We ran Boltzmann equation in r²SCAN on CaMg3SiN4 (I41/a) and found that its off-diagonal share of the lattice thermal conductivity at 300 K from r2SCAN Boltzmann transport is 21.64 %, its lattice thermal conductivity anisotropy ratio κ_max/κ_min at 300 K (BTE, r2SCAN) is 1.12, its lowest principal lattice thermal conductivity at 300 K from the phonon Boltzmann equation with r2SCAN force constants is 4.39 W m⁻¹ K⁻¹, its average frequency-normalised phonon linewidth at 300 K (Boltzmann transport, r2SCAN) is 1.48 %, its average lattice thermal conductivity at 300 K from the Boltzmann transport equation with r2SCAN is 4.76 W m⁻¹ K⁻¹ and its isotropically averaged lattice contribution to the thermal conductivity for a crystallite size of 20 nm at 300 K (DFT, r2SCAN) is 2.36 W m⁻¹ K⁻¹.
We ran r²SCAN+rVV10 on TbScTe (P4/nmm) (remark: 4f moments left out; the magnetic order is undecided) and found that its magnetic moment is 0.00 Bohr magnetons per atom.
When the (116) surface of YRhGa3Ge (I4/mmm) is calculated with DFT-r2SCAN, the surface energy γ is 0.76 J/m2.
We ran DFT-r2SCAN on Zn3BeS4 (R3m) and found that its LTC in the direction of easiest heat flow at 300 K from the phonon Boltzmann equation at the r2SCAN level is 19.32 W m⁻¹ K⁻¹ and its relative increase in r²SCAN κ_lat at T = 300 K on removing phonon-isotope scattering is 7.0 %.
We ran DFT-r2SCAN on Ru3IrO8 (Immm) and found that its formation energy from the elements is -1.14 eV per atom.
When Na2HgF6 (Pnnm) is calculated with DFT-r2SCAN, the formation energy from the elements is -1.93 eV per atom.
We ran r²SCAN+U on a (110)-oriented surface of potassium hexafluoromolybdate(III) (Fm-3m) (remark: perhaps lowered by a distortion) and found that its surface energy γ is 0.28 J/m2.
We ran DFT-r2SCAN on PrAgZn (Imm2) and found that its compression modulus is 65 GPa.